SnSr3S4 (space group Pmm2) / r2SCAN and r2SCAN+rVV10 / electronic permittivity 6.67 / ionic permittivity 20.0 / refractive index 2.58 / birefringence 0.390 / reflectance below the gap 0.195 / electronic polarisability 33.4 Å³ per formula unit
HoO2H2Cl (space group P21/m) / r2SCAN and r2SCAN+rVV10 / electronic permittivity 3.34 / ionic permittivity 6.16 / refractive index 1.83 / birefringence 0.064 / reflectance below the gap 0.085 / electronic polarisability 7.17 Å³ per formula unit
Sn2KBr5 (space group I4/mcm) / r2SCAN and r2SCAN+rVV10 / electronic permittivity 4.79 / refractive index 2.19 / birefringence 0.292 / reflectance below the gap 0.139 / electronic polarisability 32.8 Å³ per formula unit / highest polar longitudinal frequency 187 cm-1
ScVF6 (space group Fm-3m) / hybrid DFT (HSE06) / electronic permittivity 2.14 / refractive index 1.46 / birefringence 0.000 / reflectance below the gap 0.035 / electronic polarisability 8.10 Å³ per formula unit
InSeS (space group P21/c) / hybrid DFT (HSE06) / electronic permittivity 6.88 / refractive index 2.62 / birefringence 0.123 / reflectance below the gap 0.201 / electronic polarisability 12.2 Å³ per formula unit
Al2PbO4 (space group Ama2) / hybrid DFT (HSE06) / electronic permittivity 3.34 / refractive index 1.83 / birefringence 0.032 / reflectance below the gap 0.086 / electronic polarisability 10.4 Å³ per formula unit [lab value: Al2PbO4 (phase not stated): refractive index 1.91 (at 589 nm, middle principal value)]
Ir4Sr7O19 (space group P-1) / hybrid DFT (HSE06) / electronic permittivity 5.77 / refractive index 2.40 / birefringence 0.134 / reflectance below the gap 0.170 / electronic polarisability 57.5 Å³ per formula unit
Sr2Ba2P2O (space group I4/mmm) / r2SCAN and r2SCAN+rVV10 / electronic permittivity 6.88 / ionic permittivity 23.4 / refractive index 2.62 / birefringence 0.174 / reflectance below the gap 0.201 / electronic polarisability 31.1 Å³ per formula unit
ZnBaOTe (space group P63mc) / r2SCAN and r2SCAN+rVV10 / electronic permittivity 5.53 / ionic permittivity 5.53 / refractive index 2.35 / birefringence 0.309 / reflectance below the gap 0.163 / electronic polarisability 14.6 Å³ per formula unit
PtGeSe3 (space group C2/m) / r2SCAN and r2SCAN+rVV10 / electronic permittivity 8.61 / ionic permittivity 0.90 / refractive index 2.93 / birefringence 0.543 / reflectance below the gap 0.242 / electronic polarisability 21.1 Å³ per formula unit
InSeF (space group C2/m) / r2SCAN and r2SCAN+rVV10 / electronic permittivity 5.00 / ionic permittivity 7.82 / refractive index 2.24 / birefringence 0.352 / reflectance below the gap 0.146 / electronic polarisability 8.64 Å³ per formula unit
AuPO4 (space group C2/c) / hybrid DFT (HSE06) / electronic permittivity 3.49 / refractive index 1.87 / birefringence 0.248 / reflectance below the gap 0.092 / electronic polarisability 9.21 Å³ per formula unit